[LDA] InSbSTe2 (R3m), sheet, 1 layer (remark: doubtful): valence band maximum below the vacuum level = 5.74 eV
[AM05] ordered Sn₀.₂₅Si₀.₇₅ (No. 12), (100) surface plane, 13.2 Å film, hydrogen-capped: valence band maximum below the vacuum level = 4.51 eV
[PBE] TiO₂-II, (010) surface plane, 5.5 Å film: valence band maximum below the vacuum level = 7.33 eV [observed: TiO2 (anatase, I41/amd): ionisation energy = 7.3 eV (valence band maximum relative to vacuum)]
[rSCAN] Ca1 Cl1 P1 Sr1 (No. 123), (110) surface plane, 6.1 Å film: valence band maximum below the vacuum level = 3.80 eV